transition-state theory on optB88-vdW//r²SCAN+rVV10 predicts that the reaction O-H* + Ru(PhEt)(Et-chd) → O-Ru(PhEt)(Et-chd·H)* (Ru(PhEt)(Et-chd) = (1-ethyl-1,4-cyclohexadiene)(ethylbenzene)ruthenium) at a full inhibitor layer of (dimethylamino)trimethylsilane (bound by SiMe3(NMe2) + H* → SiC3H9* + C2H7N; 2.8 per nm²) on amorphous SiO2 with 4.1 OH/nm² (1.45 nm² slab cell, gas phase at 10 Pa) (remark: not checked against measurements; a higher saddle may lie on the way; a spectator ligand has slipped on or left its metal; an unconfirmed saddle; crowded by its periodic images; one patch of a glass that a learned potential made; the product can fall back, so it assumes a further step that takes 1 s; the slab has a lower form; with estimated vibrations) has a log10 of the net rate per site in s⁻¹, ignoring competing reactions (150 °C) of -39.8, a log10 of the net rate per site in s⁻¹, ignoring competing reactions (250 °C) of -35.3 and a log10 of the net rate per site in s⁻¹, ignoring competing reactions (350 °C) of -32.3.